Computed values

crystal; case; theory; remark; ⁶⁷Zn Fermi contact coupling constant [MHz]; principal ⁶⁷Zn HFCC (smallest in magnitude) [MHz]; intermediate-magnitude principal component of the zinc-67 hyperfine interaction [MHz]; principal ⁶⁷Zn HFCC (largest in magnitude) [MHz]
amorphous mixed oxide of indium, gallium and zinc in the atomic proportions 1:3:6; "Zn atom (neighbours O at 1.88, 1.93 and 1.98 Å; nearest metal Ga at 2.66 Å; 4.66 Å from the defect) with the most spin in its sphere at an O vacancy holding one H (charge 0; as H on metal; the missing O was bonded to 2 Ga and 1 Zn; nearest metals Ga at 1.7 Å, Zn at 2.0 Å, Ga at 2.3 Å, Zn at 3.2 Å and Ga at 3.3 Å)"; LAK on r²SCAN geometries; "not checked against measurements; a learned potential made the glass; the isotropic part lacks core polarization; this form is never the stable one in HSE06"; 310; 296; 297; 339